NaCl-type yttrium monosulfide; DFT (PBEsol); Poisson's ratio (Hill average) 0.303; longitudinal speed of sound in a polycrystal 5.820 km/s; transverse speed of sound in a polycrystal 3.094 km/s; elastic Debye temperature 377.2 K [experiment: Poisson's ratio = 0.284 (NaCl type, polycrystal), longitudinal speed of sound = 5794 m/s (NaCl type, polycrystal), transverse speed of sound = 3181 m/s (NaCl type, polycrystal), Debye temperature = 358 K (single crystal, calorimetric, low-temperature specific heat)]